When NaMoO2(PO4) (No. 14) is calculated with r2SCAN shifted to the HSE06 gap, the refractive index at 589 nm (along a) is 1.86, the refractive index at 589 nm (along b) is 1.93 and the refractive index at 589 nm (perpendicular to the ab plane) is 1.96.